Computed values

CsRbSiTe3 (P-1, no. 2)
functional: r2SCAN+rVV10
volume: 41.7 A^3/atom

anti-CdI2-type Ti2O (P-3m1)
functional: GGA-PBEsol
volume: 11.9 A^3/atom

BaRh2Sn (P6_3/mmc, no. 194)
functional: r²SCAN
volume: 25.3 A^3/atom

β-ClHOZn
functional: r²SCAN
volume: 13.6 A^3/atom